DFT results

At the r²SCAN level, Au₂Al(210) surface (No. 62) (terminated by Au₄Al₂ over Au₂Al) shows a WF of 4.80 eV.

At the r²SCAN level, a Mg–Mg defect pair (Mg_Si–Mg_Si) in 4H-SiC (remark: Mg_Si–Mg_Si(-4) may not be converged; Mg_Si–Mg_Si can rearrange into a lower defect) shows a binding energy (Mg_Si′′ + Mg_Si′′ ⇌ (Mg_Si–Mg_Si)′′′′, positive if bound) of -1.95 eV.

According to r2SCAN+U, the (10-11) surface of TiVO3 (R3c) (ending in half a plane of O over O and Ti, from the bulk band edges) has an electron affinity χ of 4.11 eV.

At the HSE level, S on the Te site (S_Te) in BiInTeS₂ (No. 11) (remark: further charges may be stable) shows a transition level ε(2+/0) measured from the VBM of 0.46 eV and a transition level ε(2+/0) measured down from the CBM of 1.15 eV.

According to r²SCAN, a dilute P dopant in Co₃NiSi₈ (No. 221) (remark: it replaces Si) has a solution enthalpy at the solid solubility limit of 0.32 eV, a volume change of -0.9 Å³ per solute atom and a maximum binding energy between the solute and a neighbouring vacancy of 0.32 eV.

According to r2SCAN with HSE06 band edges, Li on the Ca site (Li_Ca) in CaB₂C₂ (No. 140) (in the growth that favours it most) has a defect formation energy at mid-gap of 2.11 eV.

At the r2SCAN with HSE06 band edges level, Ge on the Ti site (Ge_Ti) in TiGe₂O₆ (No. 15) (in the growth that favours it most) (remark: further charges may be stable) shows a formation energy E_f of the defect with charge +2 for a Fermi level at the top of the valence band of -0.44 eV, a formation energy E_f of the defect with charge +1 for a Fermi level at the top of the valence band of -0.56 eV and a formation energy E_f of the defect with charge 0 for a Fermi level at the top of the valence band of 0.44 eV.

At the r2SCAN+rVV10 level, HfMo₂O₈ (No. 163) shows a monolayer thickness t (top to bottom atomic plane) of 6.89 Å, a monolayer strain on release from the crystal of -1.7 %, a bulk interlayer spacing of 5.70 Å and a minimum interatomic separation between neighbouring layers of 2.87 Å.

At the r²SCAN level, ordered Sc₀.₁₂₅Ga₀.₈₇₅N(021) surface (No. 8) (terminated by ScGa₃N₄ over Ga₄N₄, from the bulk band edges) shows an electron affinity χ of 2.58 eV.

At the HSE level, the (110) surface of BiIn2Te4 (P4/nnc) (ending in half a plane of Bi over Te, from the bulk band edges) shows an ionization potential of 5.20 eV.

According to r2SCAN with HSE06 band edges, Li on the Sr site (Li_Sr) in Sr₅Ge₂N₆ (No. 15) (site 8f at 0.16 0.41 0.72, in equilibrium with the phases into which the crystal would decompose) (remark: further charges may be stable) has a formation energy E_f of the defect with charge +1 for a Fermi level at the top of the valence band of 2.48 eV, a formation energy E_f of the defect with charge 0 for a Fermi level at the top of the valence band of 2.30 eV and a formation energy E_f of the defect with charge -1 for a Fermi level at the top of the valence band of 2.80 eV.

At the r²SCAN level, Si migration by the interstitial mechanism in C (Fd-3m) (diamond-cubic, charge 0, unpaired electrons: 2) (remark: If the spin changes on the way, to 0 unpaired electrons, the barrier in r2SCAN could be as low as 4.75 eV; If the spin changes on the way, to 0 unpaired electrons, the barrier in HSE06 could be as low as 4.83 eV, or lower if opposite spins part) shows a migration barrier in all three dimensions of 6.55 eV.